Calculated properties

According to GGA-PBEsol, palladium cluster (n = 4) on a monolayer MoS₂ support (most stable configuration found, no reaction with the surface) (remark: the same calculation in r2SCAN+rVV10 missed its lab check; the program warned about an electronic state) has an energy to detach one atom as an isolated adatom of 0.37 eV.

At the r²SCAN level, an O atom (bonded to 2 In and 1 Ga; 3.05 Å from the defect) at interstitial H (charge -1; as H on metal; nearest metals Zn at 1.6 Å, In at 2.0 Å, In at 3.3 Å, Ga at 3.4 Å and In at 3.6 Å) in a-In–Ga–Zn–O with cation ratio In:Ga:Zn = 2:2:1 (remark: not checked against measurements; a learned potential made the glass; usually not the lowest form at this charge; includes a lasting rearrangement of the glass; without the cell's charged background, about 0.2 eV higher per unit of positive charge; with the core hole its sign may differ) shows an initial-state O 1s binding-energy shift (relative to its element's mean in the defect-free film) of -0.28 eV and an initial-state O 1s binding-energy shift (relative to the same atom without the defect) of -0.14 eV.

At the DD-PBE0 on HSE06 geometries level, interstitial B in BN (F-43m) (charge 0, spin 1/2, about C2v symmetry) shows a net spin on all the B atoms of 0.41 electrons and a net spin on all the N atoms of 0.59 electrons.

According to r²SCAN, an O vacancy holding one H in amorphous In-Ga oxide (In:Ga = 1:2) (remark: a learned potential made the glass; not checked against measurements; the RPA puts such levels lower in energy; some of its traps are shallow in r2SCAN, and may ionise in a larger cell) has a standard deviation over sites of the transition level (+1/-1) of 0.29 eV and a standard deviation over sites of the transition level (+1/-1, after any downhill hop at each charge) of 0.27 eV.

According to rev-vdW-DF2//r²SCAN+rVV10, the reaction WF6 → WF5* + F* on a-HfO₂ with an OH site density of 6.7 sites/nm² (1.19 nm² surface unit cell) (remark: not checked against measurements; one patch of a glass that a learned potential made; other bonds change too) has a reaction energy (from the separated reactants to the adsorbed products, with the surface annealed) of -1.69 eV.

At the ωB97M-V//ωB97X-D3(BJ) level, the gas-phase dissociative ionization e⁻ + EtCOMe → CH3CH2C(O)CH2 + H⁺ + 2 e⁻ (parent molecule: 2-butanone) shows a thermochemical threshold energy at 0 K of 17.53 eV.

At the r²SCAN level, an H that isn't a hydroxyl's at an O vacancy holding one H (charge 0; with one electron trapped on metals) in a-In–Ga–Zn–O with cation ratio In:Ga:Zn = 1:4:1 (remark: not checked against measurements; a learned potential made the glass; such forms are almost never the stable ones; some sites may ionize in a larger cell; some sites aren't minima in HSE06) shows an isotropic ¹H hyperfine coupling (mean over 8 sites) of 67 MHz, an isotropic ¹H hyperfine coupling (lowest of 8 sites) of 1 MHz, an isotropic ¹H hyperfine coupling (highest of 8 sites) of 299 MHz and a scatter (1σ) of the isotropic ¹H hyperfine coupling (over 8 sites) of 103 MHz.

At the ωB97M-V//r²SCAN+rVV10 level, the reaction O-H* + Ru(tmm)(CO)3 → O-Ru(CO)3(tmm·H)* (Ru(tmm)(CO)3 = tricarbonyl(trimethylenemethane)ruthenium) at a full inhibitor layer of trimethoxy(propyl)silane (bound by Si(nPr)(OMe)3 + H* → SiC5H13O2* + CH4O; 2.3 per nm²), less one molecule per cell, on hydroxylated ZrO₂(1̄11) in the monoclinic phase, with 4.5 bridging OH/nm² (1.33 nm² surface unit cell) (remark: not checked against measurements) shows a reaction energy (from the separated reactants to the adsorbed products) of -0.32 eV.

At the B3LYP-D4/C-PCM with no outer waters level, [Cu(H₂PO₂)(H₂O)₅]⁺ in aqueous solution (octahedral, doublet, ligand bound by 1 O; ligand, in any protonation state: hypophosphite) shows a O-H bond length of the most positive H of 0.972 Å, a zero-point energy of 393.3 kJ/mol and a coordination number of Cu of 6.

According to r²SCAN, an In atom (bonded to 6 O; to 5 O without the defect; 2.71 Å from the defect) at interstitial H (charge +1; as a hydroxyl; nearest metals Zn at 2.4 Å, Zn at 2.5 Å, Zn at 2.6 Å, In at 2.7 Å and Zn at 2.9 Å) in amorphous InGaZnO4 (remark: not checked against measurements; a learned potential made the glass; includes a lasting rearrangement of the glass; without the cell's charged background, about 0.2 eV higher per unit of positive charge; with the core hole its sign may differ) has an initial-state In 1s binding-energy shift (relative to its element's mean in the defect-free film) of -0.06 eV and an initial-state In 1s binding-energy shift (relative to the same atom without the defect) of 0.02 eV.

At the optB88-vdW//rev-vdW-DF2 level, the reaction Al(Me-amd)(CH3)2* → Al(Me-amd)(CH3)* + CH3* on Al-terminated RuAl(100) (Me-amd: N,N'-dimethylacetamidinate) (remark: this method puts whole depositions too far uphill) shows a reaction energy (each species adsorbed separately) of 0.00 eV.

According to r²SCAN with half a core hole, an O atom (neighbours In at 2.09 Å (which has 5 O), In at 2.17 Å (5 O), In at 2.19 Å (5 O); 2.44 Å from the defect) at an O vacancy (charge +2; the missing O was bonded to 4 In; nearest metals In at 2.3 Å, In at 2.4 Å, In at 2.5 Å, In at 2.6 Å and In at 3.6 Å) in a-In–Ga–Zn–O with cation ratio In:Ga:Zn = 3:1:1 (remark: such values missed their lab check; a learned potential made the glass) has a shift of the onset of the O K-edge absorption (relative to the same atom without the defect) of -0.52 eV and a shift of the centroid of the O K-edge absorption (relative to the same atom without the defect) of -0.39 eV.

According to LC-ωPBE-D3(BJ)/SMD//B3LYP-D4, the Si–Cl cleavage step in the wet etching of SiO₂ containing residual Cl by aqueous OH⁻ (cluster model Si(OSiH₃)(OH)₂-Cl) (adduct-free direct pathway, 1 M etchant, 3 added explicit waters) (remark: this method missed its lab check) has a Gibbs energy barrier at 25 °C (largest rise from the reactants or any minimum reached first) of 49.9 kJ/mol and a log10 of the Eyring rate per bond in s⁻¹ (25 °C, 1 mol/L of etchant) of 4.0.

According to rev-vdW-DF2//r²SCAN+rVV10, 1,2,4-triazole adsorbed on amorphous Al2O3 with 7.2 OH per nm² (1.11 nm² cell) (remark: not checked against measurements; includes a surface proton's move; one patch of a glass that a learned potential made; the slab has a lower form) has a molecular adsorption energy (negative if bound) of -1.46 eV.

At the a mean-field microkinetic model on rev-vdW-DF2 (worse than guessing on published processes) level, Ir growth on Ir(111) by thermal ALD with alternating Ir(C2H4)2Cp and (CH₃)₂NNH₂ pulses (doses: 10 Pa for 2 s then 100 Pa for 10 s, with 5 s purges) (remark: this model missed its lab check; the model has no sink for the precursor's carbon, so any that stays limits growth; no growth of Ir, with solid C favoured; that may be false, as this functional puts deposition too far uphill) shows a net Ir growth per cycle (100 °C) of 0.00 atoms/nm², a net Ir growth per cycle (300 °C) of 0.00 atoms/nm² and a net Ir growth per cycle (400 °C) of 0.00 atoms/nm².

According to GGA-PBEsol, the band of the symmetric Si-Cl stretch of Cl bonded to Si (mixed with the motion of the slab's own bonds; skeletal bend at Si bonded to three Cl and O; one mode per cell) at the reacting site after the step O-H* + SiCl4 → O-SiCl3* + HCl on a-SiO₂ terminated by OH at an areal density of 4.1 nm⁻² (1.5 nm² supercell) (remark: such values missed their lab check in r2SCAN+rVV10; one small patch, and a learned potential made the glass; the product may have lower forms; less sure, as it couples to atoms that were held) has a harmonic wavenumber of 442 cm-1.